First-principles data

Crystal  Space group  System  Theory  Remark  ¹⁷O quadrupolar coupling constant C_Q [MHz]  Voronoi spin population of the atom [electrons]
alpha-Al2O3  R-3c  Ge on Al's site next to Si on Al's site, charge -1, spin 1/2, about C3 symmetry, nucleus: O with 3 Al at 1.80 to 1.87 Å and 1 Ge at 2.04 Å, 2.04 Å from the atom with the most spin, mean of 3 alike  r2SCAN on HSE06 geometries  this charge is never the stable one  -2.23  0.024
monoclinic hafnium dioxide  -  (W_Hf + Y_Hf) complex, charge 0, spin 1/2, about C1 symmetry, nucleus: O with 1 W at 2.11 Å and 3 Hf at 2.17 to 2.27 Å, 2.11 Å from the atom with the most spin  r2SCAN on HSE06 geometries  -  -2.24  0.039
α-quartz germanium oxide  -  point defect Hf_Ge, charge +1, spin 1/2, about C1 symmetry, nucleus: O with 1 Ge at 1.85 Å and 1 Hf at 2.11 Å, with the most spin  r2SCAN on HSE06 geometries  -  -10.0  0.689
m-zirconium oxide  -  point defect Os_Zr, charge 0, spin 1, about C1 symmetry, nucleus: O with 1 Os at 1.92 Å and 2 Zr at 2.08 to 2.22 Å, 1.92 Å from the atom with the most spin  r2SCAN on HSE06 geometries  -  -3.44  0.166
magnesia  Fm3̄m, No. 225  (Al_Mg + V_Mg) complex, charge 0, spin 1/2, about Cs symmetry, nucleus: O with 6 Mg at 2.08 to 2.16 Å, 2.92 Å from the atom with the most spin, mean of 2 alike  r2SCAN on HSE06 geometries  HSE06, which gave the structure, may spread the hole too far; its structure isn't quite that of the measured centre  -0.71  0.035
wurtzite ZnO  P63mc  Ag on Zn's site next to Ga on Zn's site, charge +1, spin 1/2, about C1 symmetry, nucleus: O with 4 Zn at 1.97 to 2.02 Å, 3.04 Å from the atom with the most spin  r2SCAN on HSE06 geometries  -  0.32  0.015
cubic yttrium(III) oxide  -  (Hf_Y + N_O) complex, charge -1, spin 1/2, on the Y site with 6 O at a mean 2.28 Å, about C1 symmetry, nucleus: O with 4 Y at 2.21 to 2.28 Å, 4.15 Å from the atom with the most spin  r2SCAN on HSE06 geometries  -  -0.91  0.063
anatase TiO2  I41/amd  Ni on Ti's site, charge -1, spin 1/2, about D2d symmetry, nucleus: O with 1 Ni at 1.85 Å and 2 Ti at 1.95 Å, 1.85 Å from the atom with the most spin, mean of 2 alike  r2SCAN on HSE06 geometries  -  -4.96  -0.048
HfSiO4  I41/amd  N on O's site next to Si on Hf's site, charge 0, spin 1/2, about Cs symmetry, nucleus: O with 1 Si at 1.63 Å and 2 Hf at 2.12 to 2.28 Å, 2.92 Å from the atom with the most spin, mean of 2 alike  r2SCAN on HSE06 geometries  -  -2.93  0.011
HfZrO4  Pc  F on O's site next to Ti on Hf's site, polar orthorhombic phase, Hf and Zr in alternate (001) planes, charge 0, spin 1/2, on the O site with 2 Hf and 1 Zr at a mean 2.11 Å, about C1 symmetry, nucleus: O with 1 Ti at 2.10 Å, 1 Hf at 2.11 Å and 2 Zr at 2.14 to 2.24 Å, 2.1 Å from the atom with the most spin  r2SCAN on HSE06 geometries  -  -0.64  0.023
hexagonal lanthanum(III) oxide  P3̄m1, No. 164  (Ge_La + Oᵢ) complex, charge +2, spin 1/2, about C1 symmetry, nucleus: O with 1 O at 1.32 Å and 3 La at 2.58 to 3.27 Å, part of the defect and with the most spin  r2SCAN on HSE06 geometries  -  15.8  0.497
quartz (silicon dioxide)  P3₂21, No. 154  (C_Si + S_O) complex, charge +1, spin 1/2, about C1 symmetry, nucleus: O with 2 Si at 1.61 to 1.62 Å, 2.96 Å from the atom with the most spin  r2SCAN on HSE06 geometries  -  -4.84  0.025